Computed values

LaIrSi (P63/mmc), recoil-free γ-ray resonance absorption by iridium-193 | r2SCAN | Ir isomer shift relative to Ir metal 1.39 mm/s
C12H18IN (P21) | HSE06 | calculated bandgap energy 4.47 eV